Simulation summary

* Mg2NiGaO6 (R3), +1% biaxial strain in the (0001) plane, other dimensions held: MACE-MPA-0 (machine-learned potential) strain energy per atom 2.084 meV/atom, average in-plane stress (tensile positive) 3.286 GPa
* trigonal K3BiAs6Se12 (P-3, no. 147), ε_[1-100] = -1%, uniaxial: r2SCAN meta-GGA strain energy per atom 0.359 meV/atom, uniaxial stress (+ tensile, − compressive) -0.360 GPa
* rhombohedral Rb2K2ZnP2 (R-3m, no. 166), +3.6% [1-100] uniaxial strain, lateral dimensions fixed: PET-OMat-S (machine-learned potential) strain energy per atom 3.413 meV/atom, uniaxial stress (+ tensile, − compressive) 0.770 GPa
* orthorhombic CuAgC4N6 (Amm2, no. 38), biaxially strained by -1% in the (001) plane: PET-OMat-S (machine-learned potential) (remark: doubtful: it relaxed to a cell whose proportions differ from the given one's by over 8%) strain energy per atom 0.230 meV/atom, average in-plane stress (tensile positive) -0.232 GPa
* cubic indium(III) phosphide (F-43m, no. 216), applied [001]–[110] shear of +2.25%: GFN1-xTB (tight binding) strain energy per atom 1.391 meV/atom, shear stress component 0.754 GPa
* monoclinic MgCd2Zn3Te6 (Cm, no. 8), biaxially strained by -0.75% in the (010) plane: PET-OMat-S (machine-learned potential) strain energy per atom 0.785 meV/atom, average in-plane stress (tensile positive) -0.516 GPa
* orthorhombic MnCoNi6 (Pmm2, no. 25), ε_[001] = +0.75%, uniaxial: SevenNet-l3i5 (machine-learned potential) strain energy per atom 0.444 meV/atom, uniaxial stress (+ tensile, − compressive) 1.725 GPa
* rhombohedral Ti2V2C3 (R3m, no. 160), biaxially strained by -2% in the (0001) plane: PET-OMat-S (machine-learned potential) strain energy per atom 11.36 meV/atom, average in-plane stress (tensile positive) -8.743 GPa
* monoclinic Sr4Ca2SnGeSe8 (C2/m, no. 12), applied [001]–[010] shear of +3.6%: r2SCAN meta-GGA strain energy per atom 5.639 meV/atom, shear stress component 1.771 GPa
* MoReSe4, isolated sheet, uniaxially strained by +0.5% along a shortest lattice vector: PET-OMat-S (machine-learned potential) strain energy per atom 0.099 meV/atom, uniaxial membrane stress (negative in compression) 0.246 N/m
* ilmenite-type MgGeO3 (R-3), -0.5% uniaxial strain along [1-100]: PET-OMAD-S (machine-learned potential) strain energy per atom 0.216 meV/atom, uniaxial stress (+ tensile, − compressive) -1.406 GPa
* CrSn2 (P6222), -0.75% biaxial strain in the (0001) plane: r2SCAN meta-GGA (remark: doubtful) strain energy per atom 0.988 meV/atom, average in-plane stress (tensile positive) -0.912 GPa
* tetragonal RuCo2NiAl4 (P4/mmm, no. 123), biaxially strained by +2.4% in the (100) plane: SevenNet-0 (machine-learned potential) strain energy per atom 6.797 meV/atom, average in-plane stress (tensile positive) 3.937 GPa
* In5GaAs2Sb4 (Cm), +1% biaxial strain in the (010) plane: r2SCAN meta-GGA strain energy per atom 1.862 meV/atom, average in-plane stress (tensile positive) 0.967 GPa
* monoclinic Ge3As2Sb (C2/m, no. 12), biaxially strained by +3% in the (001) plane: PBEsol+D3 (remark: doubtful: it relaxed to a cell whose proportions differ from the given one's by over 8%) strain energy per atom 16.43 meV/atom, average in-plane stress (tensile positive) 3.339 GPa
* cubic FeIr3 (Pm-3m, no. 221), biaxially strained by +2.25% in the (111) plane: MACE-MPA-0 (machine-learned potential) strain energy per atom 27.15 meV/atom, average in-plane stress (tensile positive) 12.93 GPa
* tetragonal Mn2Au3 (I4/mmm, no. 139), biaxially strained by +1% in the (001) plane: MACE-MPA-0 (machine-learned potential) strain energy per atom 0.849 meV/atom, average in-plane stress (tensile positive) 0.826 GPa
* 1T-platinum(IV) sulfide, +3% biaxial strain parallel to (10-10), zero out-of-plane strain: GFN1-xTB (tight binding) strain energy per atom -170.3 meV/atom, average in-plane stress (tensile positive) 3.673 GPa
* orthorhombic NiAgCuAl (Pmmm, no. 47), biaxially strained by +3% in the (001) plane: mBEEF (remark: doubtful) strain energy per atom 12.65 meV/atom
* orthorhombic Ta3Mo5 (Imm2, no. 44), biaxially strained by -1% in the (100) plane: EAM (force field) strain energy per atom 3.710 meV/atom, average in-plane stress (tensile positive) -3.625 GPa
* Fe2B (I4/mcm), -1.2% biaxial strain in the (001) plane: DFT (PBEsol) strain energy per atom 4.629 meV/atom, average in-plane stress (tensile positive) -7.156 GPa
* hexagonal Ti (titanium) (P6/mmm, no. 191), ε_[0001] = +1%, uniaxial: PET-OMat-S (machine-learned potential) strain energy per atom 1.434 meV/atom, uniaxial stress (+ tensile, − compressive) 2.634 GPa
* Nb3TaVN5 (Cm), +2% biaxial strain in the (001) plane: r2SCAN meta-GGA strain energy per atom 16.99 meV/atom, average in-plane stress (tensile positive) 12.89 GPa
* triclinic ZnCd4S4Se (P1, no. 1), ε_[010] = -0.5%, uniaxial: Stillinger-Weber (force field) strain energy per atom 0.182 meV/atom, uniaxial stress (+ tensile, − compressive) -0.447 GPa